MoPO4 in Cmcm | r2SCAN+U | rms displacement along one axis at 0 K (Mo): 0.032 Å | rms displacement along one axis at 0 K (P): 0.038 Å | rms displacement along one axis at 0 K (O): 0.054 Å
orthorhombic La4Ga6O15 in Ima2 | r2SCAN | rms displacement along one axis at 0 K (La): 0.034 Å | rms displacement along one axis at 0 K (Ga): 0.039 Å | rms displacement along one axis at 0 K (O): 0.059 Å
cubic GaAl3N4 in P-43m | r2SCAN | rms displacement along one axis at 0 K (Ga): 0.034 Å | rms displacement along one axis at 0 K (Al): 0.041 Å | rms displacement along one axis at 0 K (N): 0.048 Å
orthorhombic CaAg in Cmcm | r2SCAN | rms displacement along one axis at 0 K (Ca): 0.058 Å | rms displacement along one axis at 0 K (Ag): 0.047 Å
trigonal BiMnSbO6 in P-31c | r2SCAN+U | rms displacement along one axis at 0 K (Bi): 0.032 Å | rms displacement along one axis at 0 K (Mn): 0.035 Å | rms displacement along one axis at 0 K (Sb): 0.030 Å | rms displacement along one axis at 0 K (O): 0.055 Å
YMgGaS4 in Imma | r2SCAN | rms displacement along one axis at 0 K (Y): 0.041 Å | rms displacement along one axis at 0 K (Mg): 0.062 Å | rms displacement along one axis at 0 K (Ga): 0.043 Å | rms displacement along one axis at 0 K (S): 0.052 Å
trigonal SrRu2O6 in P-31m | r2SCAN | rms displacement along one axis at 0 K (Sr): 0.042 Å | rms displacement along one axis at 0 K (Ru): 0.033 Å | rms displacement along one axis at 0 K (O): 0.057 Å
monoclinic ZrVO4F in C2/m | r2SCAN | rms displacement along one axis at 0 K (Zr): 0.034 Å | rms displacement along one axis at 0 K (V): 0.036 Å | rms displacement along one axis at 0 K (O): 0.062 Å | rms displacement along one axis at 0 K (F): 0.066 Å
monoclinic BaZn2 in C2/c | r2SCAN | rms displacement along one axis at 0 K (Ba): 0.046 Å | rms displacement along one axis at 0 K (Zn): 0.056 Å
cubic Ti2C in Fd-3m | r2SCAN | rms displacement along one axis at 0 K (Ti): 0.039 Å | rms displacement along one axis at 0 K (C): 0.052 Å
cubic LaAuSn in F-43m | r2SCAN | rms displacement along one axis at 0 K (La): 0.035 Å | rms displacement along one axis at 0 K (Au): 0.038 Å | rms displacement along one axis at 0 K (Sn): 0.038 Å
cubic K4CaNp3O12 in Im-3m | r2SCAN | rms displacement along one axis at 0 K (K): 0.062 Å | rms displacement along one axis at 0 K (Ca): 0.045 Å | rms displacement along one axis at 0 K (Np): 0.025 Å | rms displacement along one axis at 0 K (O): 0.068 Å
triclinic BaLaBiNiO6 in P1 | r2SCAN+U | rms displacement along one axis at 0 K (Ba): 0.035 Å | rms displacement along one axis at 0 K (La): 0.036 Å | rms displacement along one axis at 0 K (Bi): 0.026 Å | rms displacement along one axis at 0 K (Ni): 0.040 Å | rms displacement along one axis at 0 K (O): 0.061 Å
triclinic Li4MoO5 in P-1 | r2SCAN | rms displacement along one axis at 0 K (Li): 0.089 Å | rms displacement along one axis at 0 K (Mo): 0.034 Å | rms displacement along one axis at 0 K (O): 0.055 Å
SrPdZn in Pnma | r2SCAN | rms displacement along one axis at 0 K (Sr): 0.044 Å | rms displacement along one axis at 0 K (Pd): 0.045 Å | rms displacement along one axis at 0 K (Zn): 0.050 Å
sarcopside Fe3(PO4)2 in P21/c | r2SCAN+U | rms displacement along one axis at 0 K (Fe): 0.043 Å | rms displacement along one axis at 0 K (P): 0.040 Å | rms displacement along one axis at 0 K (O): 0.057 Å
orthorhombic Li4SnS4 | r2SCAN | rms displacement along one axis at 0 K (Li): 0.104 Å | rms displacement along one axis at 0 K (Sn): 0.040 Å | rms displacement along one axis at 0 K (S): 0.057 Å
orthorhombic LaAu in Pnma | r2SCAN | rms displacement along one axis at 0 K (La): 0.039 Å | rms displacement along one axis at 0 K (Au): 0.038 Å
monoclinic MoTe2O7 in P21/c | r2SCAN | rms displacement along one axis at 0 K (Mo): 0.038 Å | rms displacement along one axis at 0 K (Te): 0.035 Å | rms displacement along one axis at 0 K (O): 0.063 Å
hexagonal EuTl2 in P63/mmc | r2SCAN | rms displacement along one axis at 0 K (Eu): 0.043 Å | rms displacement along one axis at 0 K (Tl): 0.040 Å
PrAlO3 in R-3c | r2SCAN | rms displacement along one axis at 0 K (Pr): 0.031 Å | rms displacement along one axis at 0 K (Al): 0.041 Å | rms displacement along one axis at 0 K (O): 0.054 Å
Li3Sr2C6O6N6F in P63/m | r2SCAN | rms displacement along one axis at 0 K (Li): 0.088 Å | rms displacement along one axis at 0 K (Sr): 0.043 Å | rms displacement along one axis at 0 K (C): 0.051 Å | rms displacement along one axis at 0 K (O): 0.061 Å | rms displacement along one axis at 0 K (N): 0.057 Å | rms displacement along one axis at 0 K (F): 0.061 Å
orthorhombic Ca2BN2H in Pnma | r2SCAN | rms displacement along one axis at 0 K (Ca): 0.050 Å | rms displacement along one axis at 0 K (B): 0.059 Å | rms displacement along one axis at 0 K (N): 0.063 Å | rms displacement along one axis at 0 K (H): 0.143 Å
orthorhombic CdZn3Se4 in Amm2 | r2SCAN+rVV10 | rms displacement along one axis at 0 K (Cd): 0.046 Å | rms displacement along one axis at 0 K (Zn): 0.049 Å | rms displacement along one axis at 0 K (Se): 0.043 Å